Calculated properties

Compound & Space group & System & Method & Result \\
\hline
MgO & Fm-3m, no. 225 & carbon-on-oxygen substitution, q = +4, C displaced from the lattice site on relaxation, similar to a vacancy–interstitial complex & HSE06 & interatomic distance from C to each of its 3 nearest O among the neighbours of C and of its original site 1.45 angstrom; k_stretch(C–O) for the 3 nearest O neighbouring C or its starting site 12.4 eV/Å²; interatomic distance from C to each of its 3 nearest Mg among the neighbours of C and of its original site 2.12 angstrom; k_stretch(C–Mg) for the 3 nearest Mg neighbouring C or its starting site 7.9 eV/Å²; distance r(C–Mg) to the 4th nearest Mg (counting atoms neighbouring C or its site before relaxation) 2.20 angstrom; C–Mg bond-stretching force constant (4th closest Mg atom among the neighbours of C and of its original site) 6.4 eV/Å² \\
alpha-Al2O3 & R-3c & interstitial C, charge +4 & r2SCAN & separation between the carbon atom and each of its 3 nearest oxygen atoms 1.29 angstrom; force constant k of the C–O stretch (3 nearest O atoms) 34.3 eV/Å² \\
rutile SnO2 & P42/mnm, no. 136 & carbon-on-tin substitution, uncharged defect, carbon relaxed away from the ideal site, effectively an interstitial with an adjacent vacancy & r2SCAN & interatomic distance from C to each of its 2 nearest O among the neighbours of C and of its original site 1.29 angstrom; k_stretch(C–O) for the 2 nearest O neighbouring C or its starting site 30.2 eV/Å²; interatomic distance from C to its 3rd nearest O among the neighbours of C and of its original site 1.31 angstrom; k_stretch(C–O) for the 3rd closest O to C among those adjacent to it or to its initial site 25.9 eV/Å²; interatomic distance between C and the 4th through 5th closest of the oxygen atoms adjacent to it or to its unrelaxed position 2.90 angstrom; C–O stretching force constant for the 4th to 5th nearest O among the neighbors of C and of its initial site -0.7 eV/Å² \\
monoclinic HfO2 & P21/c & C on O's site, threefold O site, charge +4, C relaxed off the site, like an interstitial beside a vacancy & PBEsol & interatomic distance from C to each of its 2 nearest O among the neighbours of C and of its original site 1.31 angstrom; k_stretch(C–O) for the 2 nearest O neighbouring C or its starting site 31.8 eV/Å²; interatomic distance from C to its 3rd nearest O among the neighbours of C and of its original site 2.39 angstrom; k_stretch(C–O) for the 3rd closest O to C among those adjacent to it or to its initial site -0.2 eV/Å²; minimum carbon–hafnium separation within the combined coordination environment of C and its starting site 2.46 angstrom; k_stretch(C–Hf) for the Hf closest to C among those adjacent to it or to its initial site 3.3 eV/Å² \\
wurtzite BeO & - & carbon-on-beryllium substitution, q = -4, C displaced from the lattice site on relaxation, similar to a vacancy–interstitial complex & PBEsol & minimum carbon–oxygen separation within the combined coordination environment of C and its starting site 1.44 angstrom; k_stretch(C–O) for the O closest to C among those adjacent to it or to its initial site 22.9 eV/Å²; interatomic distance from C to each of its 2 nearest Be among the neighbours of C and of its original site 1.66 angstrom; k_stretch(C–Be) for the 2 nearest Be neighbouring C or its starting site 13.1 eV/Å²; interatomic distance between C and the 3rd through 4th nearest of the beryllium atoms neighboring it or its unrelaxed position 1.72 angstrom; C–Be bond-stretching force constant (3rd to 4th closest Be atoms among the neighbours of C and of its original site) 8.6 eV/Å² \\